Calculations on BaAuSbSe3 (P2_1/m) with r²SCAN+rVV10 yield a shear modulus of 19.8 GPa, an elastic modulus of 50.9 GPa, a lateral contraction ratio ν of 0.29, a crystal density of 6.97 g/cc, a bulk modulus of elasticity of 37.0 GPa and a universal anisotropy index A^U of 2.0. With DFT-r2SCAN, we obtain for BaSn(SO4)2 (P-3) a shear modulus of 18.9 GPa, an elastic modulus of 45.9 GPa, a lateral contraction ratio ν of 0.21, a crystal density of 3.92 g/cc, a bulk modulus of elasticity of 24.3 GPa and a universal anisotropy index A^U of 1.3. Measurements on Tl2Mn(SeO4)2·6H2O (P21/c) find a density of 3.833 g/cm³ (single crystal, 293 K). Calculations on Tutton salt Tl2Mn(SeO4)2·6H2O with r²SCAN+U yield a shear modulus of 8.0 GPa, an elastic modulus of 21.7 GPa, a lateral contraction ratio ν of 0.35, a crystal density of 3.91 g/cc, a bulk modulus of elasticity of 23.8 GPa and a universal anisotropy index A^U of 0.91. With r²SCAN+U, we obtain for LiCrSi2O6 (P21/c) a shear modulus of 80.4 GPa, an elastic modulus of 194 GPa, a lateral contraction ratio ν of 0.20, a crystal density of 3.47 g/cc, a bulk modulus of elasticity of 106 GPa and a universal anisotropy index A^U of 0.33. With DFT-r2SCAN, we obtain for Y8IrZn2 (C2/m) a shear modulus of 22.0 GPa, an elastic modulus of 58.2 GPa, a lateral contraction ratio ν of 0.32, a crystal density of 5.85 g/cc, a bulk modulus of elasticity of 55.0 GPa and a universal anisotropy index A^U of 3.0. With DFT-r2SCAN, we obtain for Hf2Ti3TaN6 (C2/m) a shear modulus of 168 GPa, an elastic modulus of 421 GPa, a lateral contraction ratio ν of 0.25, a crystal density of 10.2 g/cc, a bulk modulus of elasticity of 285 GPa and a universal anisotropy index A^U of 0.28. Measurements on Mn2(AsO4)(OH) (Pnnm) find a density of 3.76 g/cm³ (eveite, measured specific gravity). Calculations on Mn2(AsO4)(OH) (Pnnm) with r²SCAN+U yield a shear modulus of 29.7 GPa, an elastic modulus of 78.6 GPa, a lateral contraction ratio ν of 0.32, a crystal density of 3.74 g/cc, a bulk modulus of elasticity of 70.6 GPa and a universal anisotropy index A^U of 0.74. Calculations on GdCuGa3 (I4mm) with DFT-r2SCAN yield a shear modulus of 43.6 GPa, an elastic modulus of 113 GPa, a lateral contraction ratio ν of 0.30, a crystal density of 8.03 g/cc, a bulk modulus of elasticity of 92.6 GPa and a universal anisotropy index A^U of 1.0. With DFT-r2SCAN, we obtain for MgRhIrSn (F-43m) a shear modulus of 51.3 GPa, an elastic modulus of 141 GPa, a lateral contraction ratio ν of 0.37, a crystal density of 11.7 g/cc, a bulk modulus of elasticity of 181 GPa and a universal anisotropy index A^U of 5.4. Calculations on Sr2MnSbSe5 (Cmc21) with r²SCAN+rVV10 yield a shear modulus of 17.2 GPa, an elastic modulus of 45.7 GPa, a lateral contraction ratio ν of 0.32, a crystal density of 5.18 g/cc, a bulk modulus of elasticity of 43.2 GPa and a universal anisotropy index A^U of 0.46. With DFT-r2SCAN, we obtain for NiCuAuIn (F-43m) a shear modulus of 28.6 GPa, an elastic modulus of 80.6 GPa, a lateral contraction ratio ν of 0.41, a crystal density of 12.2 g/cc, a bulk modulus of elasticity of 149 GPa and a universal anisotropy index A^U of 23. With DFT-r2SCAN, we obtain for GaAl2N3 (Cc) a shear modulus of 125 GPa, an elastic modulus of 312 GPa, a lateral contraction ratio ν of 0.25, a crystal density of 4.27 g/cc, a bulk modulus of elasticity of 206 GPa and a universal anisotropy index A^U of 1.2. With DFT-r2SCAN, we obtain for Mg4NiCu (P6222) a shear modulus of 32.9 GPa, an elastic modulus of 84.6 GPa, a lateral contraction ratio ν of 0.29, a crystal density of 3.53 g/cc, a bulk modulus of elasticity of 66.3 GPa and a universal anisotropy index A^U of 0.69. With DFT-r2SCAN, we obtain for ZnAuF5 (P-1) a shear modulus of 20.1 GPa, an elastic modulus of 51.5 GPa, a lateral contraction ratio ν of 0.28, a crystal density of 6.09 g/cc, a bulk modulus of elasticity of 31.9 GPa and a universal anisotropy index A^U of 4.8. Calculations on Nb3CuAl3Si2 (P-62m) with DFT-r2SCAN yield a shear modulus of 84.1 GPa, an elastic modulus of 217 GPa, a lateral contraction ratio ν of 0.29, a crystal density of 5.97 g/cc, a bulk modulus of elasticity of 173 GPa and a universal anisotropy index A^U of 0.24. Calculations on Ta4MnSi (P4/mcc) with DFT-r2SCAN yield a shear modulus of 114 GPa, an elastic modulus of 288 GPa, a lateral contraction ratio ν of 0.27, a crystal density of 13.8 g/cc, a bulk modulus of elasticity of 207 GPa and a universal anisotropy index A^U of 0.11.